Calculations on monoclinic (P21/c) ZrO2 with Sr on 3.12% of the cation sites and compensating vacancies on 1.56% of the O sites (clamped to the polar phase's (001) plane at +2% biaxial strain, in its own lowest orientation, one quasi-random Zr31SrO63 cell) with GGA-PBEsol (remark: not checked against measurements) yield a ⟨ε^S⟩, static relative permittivity of 20.6, a static permittivity normal to the film at fixed strain, with its long axis in the film's plane and its twofold axis in the film's plane of 23.1, a one third of the trace of the optical dielectric tensor of 5.21, a lowest principal static dielectric constant at constant strain of 17.5, an intermediate principal low-frequency dielectric constant at constant strain, ionic plus electronic of 21.1 and an ε_max^S (static, largest principal value) of 23.2.
Calculations on Hf0.5Zr0.5O2 with the monoclinic P21/c structure, Al acceptors on 6.25% of the cation sublattice, O-site vacancies (1.56%) providing charge compensation (lattice-matched to the polar phase's (001) plane under 0% biaxial strain, own minimum-energy orientation, cation disorder from a single Hf15Zr15Al2O63 SQS) with r2SCAN+rVV10 (remark: not checked against measurements) yield a ⟨ε^S⟩, static relative permittivity of 18.2, a static relative permittivity perpendicular to the film plane, strain held fixed, long axis along the normal and twofold axis lying in the plane of 15.5, a one third of the trace of the optical dielectric tensor of 4.65, a lowest principal static dielectric constant at constant strain of 15.1, an intermediate principal low-frequency dielectric constant at constant strain, ionic plus electronic of 19.2 and an ε_max^S (static, largest principal value) of 20.1.
With r2SCAN+rVV10, we obtain for tetragonal (P42/nmc) ZrO2 with Lu on 12.5% of the cation sites and compensating vacancies on 3.12% of the O sites (stress-free, one quasi-random Zr28Lu4O62 cell) (remark: this method missed its lab check) a ⟨ε^S⟩, static relative permittivity of 33.7, a lowest principal static dielectric constant at constant strain of 23.8, an intermediate principal low-frequency dielectric constant at constant strain, ionic plus electronic of 38.2 and an ε_max^S (static, largest principal value) of 38.9.
With LDA, we obtain for Ruddlesden-Popper Sr3Hf2O7 ((001) film at -2% biaxial strain, space group C2/c, the ideal Ruddlesden-Popper cell's axes a ≤ b, single domain at 0 K and fixed strain) (remark: not checked against measurements) a Tr(ε_static)/3 of 25.6, a total (electronic + ionic) out-of-plane dielectric constant of 16.7, an a-axis static dielectric constant of 30.0, a static εr along b of 30.0 and a c-axis static dielectric constant of 16.6.
With HSE06, we obtain for polar o-Hf0.5Zr0.5O2 with 9.38% of the cations replaced by Co and 4.69% of the O sites left vacant as compensation (fully relaxed, single Zr15Hf14Co3O61 SQS) a ⟨ε^S⟩, static relative permittivity of 24.2, an εaa(0) at fixed strain, a being the long axis of 19.8, an ε22^S (static) of 24.3 and a static k value along the polar c axis at fixed strain of 28.6.
With r2SCAN+rVV10, we obtain for tetragonal (P42/nmc) Hf0.5Zr0.5O2 (clamped to the polar phase's (101) plane at +1% biaxial strain, in its own lowest orientation, one quasi-random Hf16Zr16O64 cell) (remark: this method missed its lab check) a ⟨ε^S⟩, static relative permittivity of 62.2, a static permittivity normal to the film at fixed strain, with its fourfold axis at about 45° to the film's normal of 49.5, a lowest principal static dielectric constant at constant strain of 17.4, an intermediate principal low-frequency dielectric constant at constant strain, ionic plus electronic of 80.3 and an ε_max^S (static, largest principal value) of 88.9.
With r2SCAN+rVV10, we obtain for tetragonal (P42/nmc) Hf0.5Zr0.5O2 with Ce on 9.38% of the cation sites (stress-free, one quasi-random Zr15Hf14Ce3O64 cell) (remark: this method missed its lab check; functionals disagree widely) a ⟨ε^S⟩, static relative permittivity of 53.7, a lowest principal static dielectric constant at constant strain of 20.4, an intermediate principal low-frequency dielectric constant at constant strain, ionic plus electronic of 64.0 and an ε_max^S (static, largest principal value) of 76.7.
Calculations on rutile TiO2 ((111) film strained 50% of the way to the lattice of SnO2, space group Cc, the ideal rutile cell's axes a ≤ b, single domain at 0 K and fixed strain) with GGA-PBEsol (remark: the same calculation in r2SCAN+rVV10 missed its lab check; the cell is polar, so this may be a frozen ferroelectric's response; undoped rutile TiO2 comes out much too soft) yield a Tr(ε_static)/3 of 252, a total (electronic + ionic) out-of-plane dielectric constant of 405, an a-axis static dielectric constant of 134, a static εr along b of 134 and a c-axis static dielectric constant of 488.
Calculations on polar orthorhombic (Pca21) HfO2 with N on 1.56% of the anion sites and F on 1.56% of the anion sites (Hf32O62NF periodic cell, no epitaxial constraint, relaxed lattice) with HSE06 yield a ⟨ε^S⟩, static relative permittivity of 20.6, an εaa(0) at fixed strain, a being the long axis of 18.4, an ε22^S (static) of 22.0 and a static k value along the polar c axis at fixed strain of 21.5.
Calculations on tetragonal HfO2 (P42/nmc) whose cation sites are 3.12% La and 3.12% Al and whose O sites are 1.56% vacant for charge compensation (fully relaxed, single Hf30LaAlO63 SQS) with GGA-PBEsol (remark: the same calculation in r2SCAN+rVV10 missed its lab check; the tetragonal cell is distorted, and is tetragonal only on average) yield a ⟨ε^S⟩, static relative permittivity of 28.7, a lowest principal static dielectric constant at constant strain of 25.3, an intermediate principal low-frequency dielectric constant at constant strain, ionic plus electronic of 27.0 and an ε_max^S (static, largest principal value) of 33.9.
Calculations on tetragonal (P42/nmc) Hf0.5Zr0.5O2 with Si on 6.25% of the cation sites (clamped to the polar phase's (111) plane at +1% biaxial strain, in its own lowest orientation, one quasi-random Hf15Zr15Si2O64 cell) with GGA-PBEsol (remark: the same calculation in r2SCAN+rVV10 missed its lab check; the tetragonal cell is distorted, and is tetragonal only on average) yield a ⟨ε^S⟩, static relative permittivity of 32.8, a static permittivity normal to the film at fixed strain, with its fourfold axis at about 55° to the film's normal of 36.4, a lowest principal static dielectric constant at constant strain of 23.9, an intermediate principal low-frequency dielectric constant at constant strain, ionic plus electronic of 35.2 and an ε_max^S (static, largest principal value) of 39.2.
Calculations on P21/c ZrO2 with 6.25% of the cations replaced by Si (fully relaxed, single Zr30Si2O64 SQS) with HSE06 yield a ⟨ε^S⟩, static relative permittivity of 18.4, a lowest principal static dielectric constant at constant strain of 16.0, an intermediate principal low-frequency dielectric constant at constant strain, ionic plus electronic of 18.8 and an ε_max^S (static, largest principal value) of 20.6.
With LDA, we obtain for monoclinic (P21/c) ZrO2 with Ga on 3.12% of the cation sites and Nb on 3.12% of the cation sites (stress-free, one quasi-random Zr30GaNbO64 cell) a ⟨ε^S⟩, static relative permittivity of 20.0, a lowest principal static dielectric constant at constant strain of 16.3, an intermediate principal low-frequency dielectric constant at constant strain, ionic plus electronic of 20.8 and an ε_max^S (static, largest principal value) of 22.8.
Calculations on HfO2 (monoclinic, P21/c) (epitaxially strained to the (111) plane of the polar phase at 0% biaxial strain, in its own lowest-energy orientation) with LDA (remark: not checked against measurements; the monoclinic phase is strongly distorted) yield a ⟨ε^S⟩, static relative permittivity of 22.4, a static permittivity normal to the film at fixed strain, with its long axis at about 55° to the film's normal, its twofold axis at about 55° to the film's normal and the normal within its acute angle of 19.6, a one third of the trace of the optical dielectric tensor of 4.96, a lowest principal static dielectric constant at constant strain of 15.2, an intermediate principal low-frequency dielectric constant at constant strain, ionic plus electronic of 21.3 and an ε_max^S (static, largest principal value) of 30.6.
Calculations on SrZrO3 (perovskite) ((001) thin film at a biaxial misfit strain of +2%, Pnma symmetry, a ≤ b in pseudocubic notation, single-domain state at 0 K, mechanically clamped) with r2SCAN+rVV10 with PBEsol's Born charges and ε∞ (remark: not checked against measurements) yield a Tr(ε_static)/3 of 43.5, a total (electronic + ionic) out-of-plane dielectric constant of 31.9, an a-axis static dielectric constant of 49.3, a static εr along b of 49.3 and a c-axis static dielectric constant of 31.9.
Calculations on m-HfO2 (space group P21/c) with substitutional Y at 12.5% and Ce at 6.25% of cation sites plus charge-compensating vacancies at 3.12% of O sites (fully relaxed, single Hf26Y4Ce2O62 SQS) with LDA yield a ⟨ε^S⟩, static relative permittivity of 18.0, a lowest principal static dielectric constant at constant strain of 16.3, an intermediate principal low-frequency dielectric constant at constant strain, ionic plus electronic of 17.9 and an ε_max^S (static, largest principal value) of 20.0.
Calculations on m-phase ZrO2 (space group P21/c) with 12.5% Si on the cation sublattice in a clustered, adjacent-site configuration (Zr28Si4O64 periodic cell, no epitaxial constraint, relaxed lattice) with GGA-PBEsol yield a ⟨ε^S⟩, static relative permittivity of 20.0, a lowest principal static dielectric constant at constant strain of 17.2, an intermediate principal low-frequency dielectric constant at constant strain, ionic plus electronic of 19.1 and an ε_max^S (static, largest principal value) of 23.7.
Calculations on tetragonal ZrO2 (P42/nmc) whose cation sites are 6.25% La and 3.12% Ge and whose O sites are 1.56% vacant for charge compensation (fully relaxed, single Zr29La2GeO63 SQS) with GGA-PBEsol (remark: the same calculation in r2SCAN+rVV10 missed its lab check) yield a ⟨ε^S⟩, static relative permittivity of 39.0, a lowest principal static dielectric constant at constant strain of 24.8, an intermediate principal low-frequency dielectric constant at constant strain, ionic plus electronic of 43.0 and an ε_max^S (static, largest principal value) of 49.1.
Calculations on Zr-doped rutile TiO2 (6 Zr replacing Ti in 8 formula units) (single-domain Cm phase at 0 K, one quasirandom cell, lattice parameters fixed at their stress-free values, ideal rutile frame with a ≤ b) with LDA (remark: the same calculation in r2SCAN+rVV10 missed its lab check; the cell is polar, so this may be a frozen ferroelectric's response; undoped rutile TiO2 comes out much too soft) yield a Tr(ε_static)/3 of 46.4, an a-axis static dielectric constant of 48.0, a static εr along b of 48.0 and a c-axis static dielectric constant of 43.0.
With LDA, we obtain for rutile TiO2 ((001) film strained to take up 25% of its lattice mismatch with WO2, single-domain I-4 phase, ideal rutile frame with a ≤ b, at 0 K and constant strain) (remark: the same calculation in r2SCAN+rVV10 missed its lab check; its symmetry isn't settled; undoped rutile TiO2 comes out much too soft) a Tr(ε_static)/3 of 298, a total (electronic + ionic) out-of-plane dielectric constant of 451, an a-axis static dielectric constant of 221, a static εr along b of 221 and a c-axis static dielectric constant of 451.
With GGA-PBEsol, we obtain for polar o-HfO2 with 6.25% of the cations replaced by Sc and 1.56% of the O sites left vacant as compensation ((001) film, +2% biaxial strain, one Hf30Sc2O63 SQS) (remark: not checked against measurements) a ⟨ε^S⟩, static relative permittivity of 24.6, a static relative permittivity εr along the film normal at constant strain of 24.6, a one third of the trace of the optical dielectric tensor of 5.09, an εaa(0) at fixed strain, a being the long axis of 21.3, an ε22^S (static) of 27.7 and a static k value along the polar c axis at fixed strain of 24.6.
Calculations on tetragonal (P42/nmc) ZrO2 with S on 3.12% of the anion sites (Zr32O62S2 periodic cell, no epitaxial constraint, relaxed lattice) with r2SCAN+rVV10 (remark: this method missed its lab check; the tetragonal cell is distorted, and is tetragonal only on average; functionals disagree widely) yield a ⟨ε^S⟩, static relative permittivity of 51.4, a lowest principal static dielectric constant at constant strain of 19.8, an intermediate principal low-frequency dielectric constant at constant strain, ionic plus electronic of 48.9 and an ε_max^S (static, largest principal value) of 85.7.
Calculations on polar o-ZrO2 with 6.25% of the cations replaced by Er and 1.56% of the O sites left vacant as compensation ((111) film, -2% biaxial strain, one Zr30Er2O63 SQS) with r2SCAN+rVV10 (remark: not checked against measurements) yield a ⟨ε^S⟩, static relative permittivity of 24.3, a static relative permittivity εr along the film normal at constant strain of 24.8, a one third of the trace of the optical dielectric tensor of 4.98, an εaa(0) at fixed strain, a being the long axis of 20.2, an ε22^S (static) of 24.7 and a static k value along the polar c axis at fixed strain of 28.0.
Calculations on polar orthorhombic (Pca21) ZrO2 with Ti on 6.25% of the cation sites (stress-free, one quasi-random Zr30Ti2O64 cell) with HSE06 yield a ⟨ε^S⟩, static relative permittivity of 27.0, an εaa(0) at fixed strain, a being the long axis of 22.1, an ε22^S (static) of 28.9 and a static k value along the polar c axis at fixed strain of 29.9.